{"formula": "tetragonal ordered Sn0.0625Ge0.125Si0.8125", "sg": "P-42m, No. 111", "case": "As substituting for Ge (AsGe) (site 1 of 2), 1 out of 4", "xc": "r2SCAN meta-GGA", "cell parameter a [Å]": 5.545, "lattice constant c [Å]": 11.02, "average bond length at the dopant site (4 nearest neighbors) [Å]": 2.431, "atomic volume change ΔΩ/Ω0 [%]": -0.276}
{"formula": "Cr3Si", "sg": "Pm-3n", "case": "In substituting for Cr, 1 in 24", "xc": "DFT (PBEsol)", "N(E) within ~0.4 eV of EF [states/eV per atom]": 0.741}
{"formula": "tetragonal ordered CdS0.2Se0.8", "sg": "I-4m2, No. 119", "case": "(100) face, 4.3 Å thick film", "xc": "r2SCAN meta-GGA", "surface energy σ [J m-2]": 0.32}
{"formula": "trigonal InAl2NAs2", "sg": "P3m1, No. 156", "case": "(11-20) face, 9.6 Å thick film", "xc": "N12-SX", "theoretical minimum vertical band gap [eV]": 1.388}
{"formula": "monoclinic Fe3Co3PdNi9", "sg": "Pm, No. 6", "case": "neutral Co vacancy defect (VCo) (next to 1 Co, 2 Fe, 7 Ni and 2 Pd), 32-atom simulation cell, with respect to the elemental phases", "xc": "DFT (PBEsol)", "E_f [eV]": 1.31}
{"formula": "Fe5Pt2PdNi2", "sg": "P4/mmm", "case": "(110) surface, 3.7 Å film", "xc": "r2SCAN meta-GGA", "total magnetic moment per atom [μB per atom]": 1.86}
{"formula": "Pt5S4Se5Te", "sg": "P3m1", "case": "neutral Pt vacancy (site 4 of 5), 45-atom cell", "xc": "r2SCAN+D3(BJ)", "average displacement of first-nearest-neighbor atoms away from the defect site [Å]": 0.038, "largest displacement magnitude among host-lattice atoms [Å]": 0.349}
{"formula": "cubic MgTaRu2", "sg": "Fm-3m, No. 225", "case": "neutral Mg-on-Ru antisite (MgRu), 32-atom host supercell", "xc": "LAK", "N(E) within ~0.4 eV of EF [states/eV per atom]": 0.556}
{"formula": "tetragonal VMo4Si3", "sg": "I4/mcm, No. 140", "xc": "DFT (PBEsol)", "volume [Å³/atom]": 13.7}
{"formula": "cubic Y3PbC", "sg": "Pm-3m, No. 221", "xc": "r2SCAN meta-GGA", "cell parameter a [Å]": 4.910}
{"formula": "orthorhombic NbW", "sg": "Cmmm, No. 65", "xc": "r2SCAN meta-GGA", "N(E) within ~0.2 eV of EF [states/eV per atom]": 0.668, "Fermi-surface average of vF [10⁵ m/s]": 7.089}
{"formula": "monoclinic Nb2Al3", "sg": "C2/m, No. 12", "case": "(100) face, 6.9 Å thick film", "xc": "DFT-LDA", "remark": "doubtful: it includes the strain energy of another functional's geometry", "surface energy σ [J m-2]": 2.06}
{"formula": "monoclinic Ti2Sn3S6Se4", "sg": "C2/m, No. 12", "case": "2D slab, thickness 1 layer", "xc": "r2SCAN+D3(BJ)", "E_f [eV/atom]": -0.76}
{"formula": "orthorhombic potassium cuprate(III) (KCuO2)", "sg": "Cmcm, No. 63", "case": "(100) face, 4.5 Å thick film", "xc": "GAM", "remark": "doubtful: it includes the strain energy of another functional's geometry", "surface energy σ [J m-2]": 0.24}
{"formula": "hexagonal Mg4PtPdGe2", "sg": "P-6m2, No. 187", "case": "(11-20) face, 8.8 Å thick film", "xc": "optB88-vdW", "theoretical energy gap [eV]": 0.00}
{"formula": "tetragonal Y2Co4GaGe3", "sg": "P-4m2, No. 115", "xc": "DFT (PBEsol)", "N(E) within ~0.4 eV of EF [states/eV per atom]": 0.779}